Computed values

interfacial Se occupying the As site at the Au(001)/GaAs(001) contact, 0.78×10¹⁴/cm²
functional: r²SCAN
remark: an idealized interface; this method failed its lab check on Si and Ge
ΔΦBn (doped − undoped): -0.14 eV

Pt_Sc substitutional defect at the interface between ScSi(010) and Si(001), 0.42×10¹⁴/cm²
functional: r²SCAN
remark: another sort of site lies lower; the Fermi level reaches a band edge; an idealized interface; this method failed its lab check
ΔΦBn (doped − undoped): 0.01 eV